Calculated properties

According to PET-OMAD-S (machine-learned potential), Ag3In3Zn in P6_3/mmc, #194 has a mean atomic volume of 19.7 Å^3/atom.